Calculations on Al on Zr's site next to Al on Zr's site in monoclinic ZrO2 (P21/c) (charge -2) with DFT (r2SCAN) (remark: such values missed their lab check) yield an O 1s initial-state CLS (binding-energy scale, perfect-crystal reference) of one atom at a distance of 3.0 Å from the defect centre of -0.58 eV, an O 1s initial-state CLS (binding-energy scale, perfect-crystal reference) of one atom at a distance of 3.4 Å from the defect centre of -1.03 eV, an O 1s binding energy shift from the defect-free crystal in the initial-state approximation, for one atom 3.8 Å from the defect centre (lower value of 2 site types at this distance) of -0.65 eV, an initial-state O 1s core-level binding energy shift relative to the pristine crystal, averaged over 2 atoms at 3.8 Å from the defect center (higher value of 2 inequivalent site types at that distance) of -0.49 eV and an O 1s initial-state CLS (binding-energy scale, perfect-crystal reference) of one atom at a distance of 4.5 Å from the defect centre of -0.83 eV. With DFT (r2SCAN), we obtain for a defect pair of a Sc atom occupying a Hf lattice site and a vacancy on the O sublattice (Sc_Hf–V_O) in monoclinic HfO2 (charge -1, on the O site with 4 Hf at 2.14 to 2.25 Å) (remark: such values missed their lab check) an O 1s initial-state CLS (binding-energy scale, perfect-crystal reference) of one atom at a distance of 3.2 Å from the defect centre of -0.50 eV, a mean initial-state O 1s binding energy shift of 2 atoms at 3.4 Å from the defect centre, relative to the pristine crystal of -0.02 eV and an O 1s initial-state CLS (binding-energy scale, perfect-crystal reference) of one atom at a distance of 4.2 Å from the defect centre of -0.20 eV.